AlGa3P4 (P-43m, cubic), barium-for-gallium substitution, ordered phase of the alloy by r2SCAN → Bader charge of the Ba atom in charge state +1 1.30 e, Bader charge of the Ba atom in charge state 0 1.30 e, Bader charge of the Ba atom in charge state -1 1.29 e
ZrHfO4 (P2_1, monoclinic), barium-for-hafnium substitution, ordered phase of the alloy by r2SCAN (remark: this charge state isn't settled) → Bader charge of the Ba atom in charge state +4 1.58 e, Bader charge of the Ba atom in charge state +1 1.57 e, Bader charge of the Ba atom in charge state 0 1.56 e, Bader charge of the Ba atom in charge state -2 1.53 e